{"formula": "Ge(111) capped by a monolayer of H, one on each topmost Ge", "case": "etch step (*Ge)GeBr3 + H(g) → *Ge• + GeHBr3(g) (H• breaking the last Ge-Ge back bond), 1.25 nm² cell", "xc": "r2SCAN+rVV10", "remark": "this method missed its lab check on barriers; no saddle was found; semilocal DFT tends to lower or remove radicals' barriers", "activation energy referenced to the starting configuration of the path [eV]": 0.00, "effective barrier including desorption, defined as the largest rise from any state to a later state [eV]": 0.39}
{"formula": "(101) surface of α-cristobalite SiO2 with a single-silanol density of 4.9 nm⁻²", "case": "etch step (*O)SiF2(CH3) + HF(g) → *OH + SiF3(CH3)(g) (HF breaking the last Si-O back bond), 1.63 nm² cell", "xc": "rev-vdW-DF2//r2SCAN+rVV10", "remark": "r2SCAN+rVV10 missed its lab check on barriers", "E_act (adsorbed reactants → TS) [eV]": 1.15, "ETS (relative to separated reactants) [eV]": 0.60, "activation energy of the reverse reaction starting from the adsorbed products [eV]": 0.98}
{"formula": "a-Si3N4 slab carrying 4.3 F and 4.3 NH per nm² of surface", "case": "etch step (*N)2(*NH)SiF + HF(g) + NH3(g) → (*N)(*NH)SiF2 + *NH + NH3(g) (HF breaking the Si-N back bond (to *N), with NH3 as the proton's relay), at the Si that starts bonded to F at 1.59, N at 1.69, N at 1.80 and N at 1.84 Å, whose 1.84 Å bond breaks, 1.16 nm² cell", "xc": "r2SCAN+rVV10", "remark": "this method missed its lab check on barriers; its edge-sharing tetrahedra may be unusually reactive; one patch of a glass that a learned potential made; one site of one small amorphous model; the surface is metastable, as it has a lower form", "E_act (adsorbed reactants → TS) [eV]": 0.36, "ETS (relative to separated reactants) [eV]": -1.10, "activation energy of the reverse reaction starting from the adsorbed products [eV]": 1.69, "overall reaction barrier, taken as the greatest climb from any state to a later one on the energy profile including desorption [eV]": 0.50}
{"formula": "H-Si(111) surface with each top Si atom singly terminated", "case": "etch step (*Si)3Si• + C2F6(g) → (*Si)3SiF + CF3(CF2)(g) (the dangling bond taking F from C2F6), 1.15 nm² cell", "xc": "r2SCAN+rVV10", "remark": "this method missed its lab check on barriers; semilocal DFT tends to lower or remove radicals' barriers", "E_act (adsorbed reactants → TS) [eV]": 1.05, "ETS (relative to separated reactants) [eV]": 0.88, "activation energy of the reverse reaction starting from the adsorbed products [eV]": 1.61, "overall reaction barrier, taken as the greatest climb from any state to a later one on the energy profile including desorption [eV]": 1.05}